Calculated properties

With r2SCAN meta-GGA, we obtain for the (110) surface of ErCd3 (space group Cmcm) (ending in Cd over Cd and Cd) a work function Φ of 4.02 eV.
With r2SCAN meta-GGA, we obtain for the (0001) surface of ScMgPd2Ga2 (space group P-3m1) (ending in PdGa over Sc) a work function Φ of 4.53 eV.
Calculations on a (310)-oriented As2 Cu1 O8 Sr2 surface (space group C2/m) (top layer 3 O, then O, from the bulk band edges) with r2SCAN meta-GGA yield an ionisation energy of 6.99 eV.
Calculations on a Li–vacancy defect pair (LiZn–VIn) in InGaZnO₄ (IGZO) (space group P2/m) (modeled as an ordered alloy) with r2SCAN meta-GGA (remark: Li_Zn–v_In(-4) may not be converged; Li_Zn–v_In can rearrange into a lower defect) yield an association energy (Li_Zn[-] + v_In[3-] -> (Li_Zn–v_In)[4-], > 0 is attractive) of -1.05 eV.
Calculations on a Li atom occupying a Zn lattice site (LiZn) in wurtzite zinc sulfide with r²SCAN with HSE06 band edges (remark: further charges may be stable) yield a transition level ε(0/-) measured from the VBM of 0.19 eV and a transition level ε(0/-) measured down from the CBM of 3.24 eV. When ZnS (phase not stated) is measured, the defect level above the valence band is 150 meV, or 0.15 eV (for Li, acceptor).
Calculations on a (110)-oriented β-silver gallium oxide surface (top layer Ag, then Ag and O and, on the other side, top layer O, then Ga and O) with r2SCAN meta-GGA yield a mean surface energy γ of 0.93 J m-2, an occupied surface-state level above the bulk VBM of 0.49 eV and an average tensile surface stress (τ_11 + τ_22)/2 of -0.3 N/m.
With HSE06 hybrid DFT, we obtain for a (001)-oriented monoclinic sodium carbonate surface (top layer a half layer of Na, then O, from the bulk band edges) an ionisation energy of 4.96 eV.
With HSE06 hybrid DFT, we obtain for N on O's site in Ba3In2O6 (space group I4/mmm) (site 8g at 0 0.5 0.08) a transition level ε(+/0) measured from the VBM of 0.57 eV, a transition level ε(+/0) measured down from the CBM of 1.52 eV, a transition level ε(0/-) measured from the VBM of 1.97 eV and a transition level ε(0/-) measured down from the CBM of 0.13 eV.
With r²SCAN with HSE06 band edges, we obtain for Zr on Y's site in Y2S3 (space group Pnma) (site 4c at 0.01 0.25 0.19, in the growth that favours it most) a charge-state +1 formation energy (E_F at the VB maximum) of -1.27 eV and a charge-state 0 formation energy (E_F at the VB maximum) of 0.15 eV.
With r2SCAN meta-GGA, we obtain for a dilute Cu impurity in L10 iron palladium (remark: it replaces Fe) a solution energy referenced to the solute chemical potential at saturation of 0.22 eV and a solute misfit volume of -0.4 Å³ per solute atom.
Calculations on the (110) surface of ScMoO4 (space group Pbcn) (ending in O over Mo) with r²SCAN+U yield a bulk CBM minus lowest unoccupied surface-state energy of 0.13 eV and a mean tensile surface stress (τ_11 + τ_22)/2 of -1.5 N/m.
With r²SCAN with HSE06 band edges, we obtain for a native Y interstitial (Yᵢ) in YB₃O₆ (yttrium metaborate) (space group Ibam) a transition level ε(3+/+) measured from the VBM of 3.74 eV, a transition level ε(3+/+) measured down from the CBM of 3.19 eV, a transition level ε(+/0) measured from the VBM of 5.08 eV, a transition level ε(+/0) measured down from the CBM of 1.85 eV, a transition level ε(2-/3-) measured from the VBM of 6.00 eV and a transition level ε(2-/3-) measured down from the CBM of 0.93 eV.
Calculations on the (101) surface of C2H2F3KO4S (space group P21/c) (ending in F (out of KHSF) over C (out of COF), half a plane of F, OF (out of COF), H, C, 2 O, O, KHSF, KHS (out of KHSF) and O) with r²SCAN+rVV10 yield a surface energy σ of 0.16 J m-2.
Calculations on antisite S on the Cd sublattice (SCd) in Ag4 Cd1 S7 Si2 (space group Cc) with r²SCAN with HSE06 band edges (remark: further charges may be stable) yield a zero-phonon line energy E_ZPL for capture of an electron by the defect with charge -1 of 0.97 eV, a lattice reorganization energy λ (e⁻ capture, initial q = -1) of 0.36 eV, an average phonon energy for electron capture in charge state -1 of 41 meV, a configuration-coordinate crossing-point barrier for electron capture by the -1 charge state of 0.25 eV, an emission peak energy for radiative electron capture in charge state -1 of 0.60 eV and a PL band width W(300 K) for electron capture by the -1 state of 0.35 eV.
With r2SCAN meta-GGA, we obtain for a neutral missing Hf atom (VHf) in Hf1 O4 Sn1 (space group Cmmm) (Hf-rich growth conditions) a formation enthalpy of 17.61 eV.
With r2SCAN meta-GGA, we obtain for a Mg–S defect pair (MgB–SN) in cubic boron nitride a transition level ε(+/0) measured from the VBM of 0.05 eV.
Calculations on a missing S atom (VS) in Hf1 P2 S6 (space group Fdd2) (16b site (0.01, 0.22, 0.99), under growth conditions most favorable to the defect) with r²SCAN+rVV10 with HSE06 band edges (remark: further charges may be stable; From another starting structure this defect rearranged the whole cell, so a lower form exists, its energies are upper limits, and its levels may be wrong) yield a charge-state +1 formation energy (E_F at the VB maximum) of 0.73 eV and a charge-state 0 formation energy (E_F at the VB maximum) of 0.90 eV.
With r²SCAN+rVV10, we obtain for a statistically disordered mixed crystal of Pb₀.₂₄₂Cd₀.₇₅₈Te (space group Cm) (remark: The cell didn't keep the structure that is given, since its atoms moved up to 1.9 Å from their sites and it was strained by 10%, so its values are those of a distorted form) a volume per atom of 34.5 A^3/atom.
Calculations on a F–vacancy defect pair (FO–VO) in θ-alumina (space group C2/m) with HSE06 hybrid DFT yield a transition level ε(3+/+) measured from the VBM of 2.81 eV, a transition level ε(3+/+) measured down from the CBM of 3.76 eV, a transition level ε(+/0) measured from the VBM of 5.76 eV, a transition level ε(+/0) measured down from the CBM of 0.81 eV, a transition level ε(0/-) measured from the VBM of 5.92 eV and a transition level ε(0/-) measured down from the CBM of 0.65 eV.
With HSE06 hybrid DFT, we obtain for a Ge–La defect pair (GeZr–LaZr) in monoclinic zirconia (space group P2₁/c) an association energy (Ge_Zr[0] + La_Zr[0] -> (Ge_Zr–La_Zr)[0], > 0 is attractive) of 0.98 eV, an association energy (Ge_Zr[0] + La_Zr[-] -> (Ge_Zr–La_Zr)[-], > 0 is attractive) of 0.59 eV and an association energy (Ge_Zr[2-] + La_Zr[-] -> (Ge_Zr–La_Zr)[3-], > 0 is attractive) of -0.14 eV.
Calculations on a (100)-oriented Ba3 O1 P2 surface (space group Pbam) (top layer Ba, then O and, on the other side, top layer Ba, then P) with r²SCAN+rVV10 yield a mean surface energy γ of 0.79 J m-2 and an average tensile surface stress (τ_11 + τ_22)/2 of 1.0 N/m.
Calculations on a (103)-oriented stannite Cu₂BeSnS₄ surface (top layer a half layer of Cu, then S) with r2SCAN meta-GGA yield a work function Φ of 5.46 eV.
With r2SCAN meta-GGA, we obtain for a (001)-oriented Ag1 Pd2 surface (space group I4/mmm) (top layer Ag, then Pd and, on the other side, top layer Pd, then Pd) a mean surface energy γ of 1.44 J m-2 and an average tensile surface stress (τ_11 + τ_22)/2 of 1.4 N/m.
With r²SCAN+rVV10, we obtain for a (103)-oriented Bi2 Sr1 Zn1 surface (space group I4/mmm) (top layer Bi, then Zn and, on the other side, top layer Bi, then Bi and Zn) a mean surface energy γ of 0.66 J m-2 and an average tensile surface stress (τ_11 + τ_22)/2 of 0.5 N/m.
Calculations on C on N's site in MgSnN2 (space group I-42d) with r²SCAN with HSE06 band edges yield a transition level ε(+/0) measured from the VBM of 0.60 eV, a transition level ε(+/0) measured down from the CBM of 1.58 eV, a transition level ε(0/-) measured from the VBM of 1.77 eV and a transition level ε(0/-) measured down from the CBM of 0.40 eV.
With r²SCAN+rVV10, we obtain for a (001)-oriented Ba3 Mg2 Sb4 surface (space group C2/m) (top layer Ba, then Sb) a displacement of surface barium atoms away from the middle of the slab of -0.30 Å.
Calculations on a (100)-oriented C2 Ta1 Ti1 surface (space group P4/mmm) (top layer a half layer of TaC, then TiC) with r2SCAN meta-GGA yield a displacement of surface tantalum atoms away from the middle of the slab of -0.25 Å and a displacement of surface carbon atoms away from the middle of the slab of -0.09 Å.
With r²SCAN+rVV10 with HSE06 band edges, we obtain for a missing Se atom (VSe) in As1 K1 Li2 Se4 (space group I4̄2m) (remark: further charges may be stable) a zero-phonon line energy E_ZPL for capture of an electron by the defect with charge +1 of 1.44 eV, a lattice reorganization energy λ (e⁻ capture, initial q = +1) of 0.63 eV, an average phonon energy for electron capture in charge state +1 of 26 meV, a lower limit of the Huang-Rhys parameter for electron capture at q = +1 of 24.2, a configuration-coordinate crossing-point barrier for electron capture by the +1 charge state of 0.26 eV and an emission peak energy for radiative electron capture in charge state +1 of 0.81 eV.
Calculations on a (101̄2)-oriented Cr1 O6 Se1 Y1 surface (space group P3̄1c) (top layer O, then 2 O, O, CrSe and 2 O, from the bulk band edges) with r²SCAN+U yield an ionisation energy of 6.63 eV.
With r2SCAN meta-GGA, we obtain for a (110)-oriented ordered Hf₀.₁₂₅Ti₀.₈₇₅N surface (space group Fm3̄m) (top layer Ti₄N₄, then HfTi₃N₄) a work function Φ of 3.04 eV.
Calculations on K on Ba's site in BaAs2O6 (space group C2/c) with HSE06 hybrid DFT (remark: further charges may be stable) yield a transition level ε(0/-) measured from the VBM of 0.83 eV and a transition level ε(0/-) measured down from the CBM of 4.17 eV.
Calculations on interstitial H (Hᵢ) in ordered Hg₀.₅Zn₀.₅Se (space group I4̄2d) (growth conditions most conducive to defect formation) with r²SCAN+rVV10 with HSE06 band edges yield a charge-state +1 formation energy (E_F at the VB maximum) of 0.66 eV and a charge-state 0 formation energy (E_F at the VB maximum) of 1.66 eV.